First-principles data

crystal; symmetry; method; result
KMgP; P4/nmm, no. 129; r²SCAN+rVV10; incompressibility 35 GPa
LiErSn; P6_3mc, no. 186; GGA-PBE; formation enthalpy -0.64 eV/atom